Calculated properties

Ni₃Pd₂PtFe₄ in P4mm | DFT (PBEsol) | magnetic moment 1.37 μB per atom
PbH₃Cl in Cmc2₁ | PET-OMat-S+D3(BJ) (machine-learned potential) | E_f 0.03 eV/atom
Pb₃O₄ (red lead) in P4₂/mbc, ε_[110] = -1.2%, uniaxial | hybrid DFT (HSE06) | calculated bandgap 2.05 eV; vs experimental value: unstrained Pb3O4 (red lead, P42/mbc): band gap = 2.14 eV
VNi in P4/mmm | MACE-MPA-0 (machine-learned potential) | bulk modulus B 186 GPa
CrNi2AuN in P4/mmm | DFT (r2SCAN) (remark: not the ground state) | density of states within about 0.2 eV of the Fermi energy 0.625 states/eV per atom | electron spin polarization in an energy window around EF 8.45 % | largest local magnetic moment (spin contribution) 3.021 μB
Ga₄Ag₃PdSrBa in I2₁2₁2₁ | PET-MAD-S 1.6 (machine-learned potential) | V/N 22.1 Å3/atom
TlAgSiSe₄ in I4̄ | PBE0 | calculated minimum direct energy gap 2.208 eV
NbTa₂SbO₁₀ in Pm, under biaxial strain of +1.5% in the (010) plane | DFT (PBEsol) | longest center-to-vertex distance in the Nb coordination polyhedron 2.077 Å | εzz (z normal to the (010) plane) 0.393 %